{"compound": "BiY₂Te", "space_group": "#166", "system": "(11-20) slab, d_slab = 4.4 Å", "method": "r²SCAN+D3(BJ)-ATM+SOC", "remark": "doubtful: it includes the strain energy of another functional's geometry", "surface energy [J/m²]": 0.89}
{"compound": "Fe₂NbTi₃", "space_group": "#123", "system": "(110) slab, d_slab = 8.3 Å", "method": "r2SCAN", "surface energy [J/m²]": 2.45}
{"compound": "Rb2OsF6", "space_group": "Fm-3m", "system": "(110) surface, 12.2 Å film", "method": "r2SCAN", "remark": "doubtful: the cells may be in different spin or electronic states, so their differences needn't come from the stated change", "surface energy [J/m²]": 0.03}
{"compound": "CoMn₃", "space_group": "#225", "system": "(110) slab, d_slab = 6.0 Å", "method": "r²SCAN+rVV10", "remark": "doubtful: it includes the strain energy of another functional's geometry", "surface energy [J/m²]": 2.04}
{"compound": "Ga₄InP₄Sb", "space_group": "#44", "system": "(100) slab, d_slab = 7.9 Å", "method": "r2SCAN", "surface energy [J/m²]": 0.67}
{"compound": "CuCsAs", "space_group": "#12", "system": "(010) slab, d_slab = 6.2 Å", "method": "r2SCAN", "surface energy [J/m²]": 0.49}
{"compound": "Mn₂CrSi", "space_group": "#225", "system": "(110) slab, d_slab = 3.9 Å", "method": "r2SCAN", "remark": "doubtful: it includes the strain energy of another functional's geometry", "surface energy [J/m²]": 1.77}
{"compound": "IrCo5Ni", "space_group": "I4mm", "system": "(100) surface, 3.8 Å film", "method": "r2SCAN", "surface energy [J/m²]": 2.54}
{"compound": "Ga₂Co₂Sr", "space_group": "#129", "system": "(100) slab, d_slab = 6.2 Å", "method": "PBEsol", "surface energy [J/m²]": 1.24}
{"compound": "TaAlB", "space_group": "Cmcm", "system": "(100) surface, 9.9 Å film", "method": "HISS", "remark": "doubtful: it includes the strain energy of another functional's geometry", "surface energy [J/m²]": 3.31}
{"compound": "MnCrV₂", "space_group": "#225", "system": "(110) slab, d_slab = 8.1 Å", "method": "HSE06", "remark": "doubtful: it includes the strain energy of another functional's geometry", "surface energy [J/m²]": 3.50}
{"compound": "SrGeF₆", "space_group": "#225", "system": "(110) slab, d_slab = 14.9 Å", "method": "r²SCAN+SOC", "surface energy [J/m²]": 0.58}
{"compound": "Mg₂CaBa₃", "space_group": "#123", "system": "(101) slab, d_slab = 8.2 Å", "method": "r2SCAN", "surface energy [J/m²]": 0.46}
{"compound": "TlY₂RbS₄", "space_group": "#187", "system": "(11-20) slab, d_slab = 10.0 Å", "method": "LDA", "remark": "doubtful: it includes the strain energy of another functional's geometry", "surface energy [J/m²]": 0.79}
{"compound": "Sr₂GeO₄", "space_group": "#11", "system": "(010) slab, d_slab = 14.6 Å", "method": "SevenNet-l3i5 (machine-learned potential)", "surface energy [J/m²]": 0.51}
{"compound": "InCu₂Au₃", "space_group": "#65", "system": "(010) slab, d_slab = 19.4 Å", "method": "PBEsol", "surface energy [J/m²]": 0.93}
{"compound": "Pd₂TeSe₆", "space_group": "#162", "system": "(11-20) slab, d_slab = 10.1 Å", "method": "HSE12s", "remark": "doubtful: it includes the strain energy of another functional's geometry", "surface energy [J/m²]": -0.17}
{"compound": "Sc6O5", "space_group": "C2/m", "system": "(010) surface, 9.4 Å film", "method": "PBEsol", "surface energy [J/m²]": 1.80}
{"compound": "MgTiAuAg", "space_group": "F-43m", "system": "(110) surface, 11.4 Å film", "method": "r2SCAN", "surface energy [J/m²]": 1.31}
{"compound": "Sr₃As₂", "space_group": "#164", "system": "(0001) slab, d_slab = 6.7 Å", "method": "PET-OMat-S (machine-learned potential)", "surface energy [J/m²]": 0.34}
{"compound": "AlTi₄SiN₂", "space_group": "#187", "system": "(11-20) slab, d_slab = 7.4 Å", "method": "PET-MAD-S 1.6 (machine-learned potential)", "surface energy [J/m²]": 2.36}
{"compound": "Mg3Y3CuZn2", "space_group": "P-62m", "system": "(10-10) surface, 12.8 Å film", "method": "HISS", "remark": "doubtful: it includes the strain energy of another functional's geometry", "surface energy [J/m²]": 1.33}
{"compound": "Al₃MnZr₃Si₂", "space_group": "#189", "system": "(10-10) slab, d_slab = 22.7 Å", "method": "PBEsol", "surface energy [J/m²]": 1.81}
{"compound": "CaNi3Sb2", "space_group": "C2/m", "system": "(100) surface, 14.2 Å film", "method": "HSE06", "remark": "doubtful: it includes the strain energy of another functional's geometry", "surface energy [J/m²]": 0.99}